Simulation summary

When Ga4In2O9 [No. 12] is calculated with r2SCAN, averaged at 300 K, the average hole effective mass is 4.73 m_0.
We ran r2SCAN+U, averaged at 300 K on Mn2Ga2O7 [Fd-3m] and found that its average hole effective mass is 1.63 m_0.
When orthorhombic vanadium(V) oxide [No. 59] is calculated with r2SCAN+rVV10, averaged at 300 K, the average hole effective mass is 2.59 m_0.
When Sn2Te3I4 [No. 164] is calculated with r2SCAN, averaged at 300 K, the average hole effective mass is 1.72 m_0.
We ran r2SCAN, averaged at 300 K on ilmenite cadmium metastannate [No. 148] and found that its average hole effective mass is 3.81 m_0.
When CrNaSe2 [No. 166] is calculated with r2SCAN, averaged at 300 K, the average hole effective mass is 2.10 m_0.
When BaCd3Te4 [P3121] is calculated with r2SCAN+rVV10, averaged at 300 K, the average hole effective mass is 1.46 m_0.
When Si2PH [No. 62] is calculated with r2SCAN, averaged at 300 K, the average hole effective mass is 1.26 m_0.